| crystal | system | method | Co–F interatomic distance [Å] | Co–Cl interatomic distance [Å] | θ_Cl-Co-F [deg] |
|---|---|---|---|---|---|
| gaseous CoFCl⁻ | triplet, anion of: chlorofluorocobalt | ωB97X-D3(BJ) | 1.826 | 2.174 | 180 |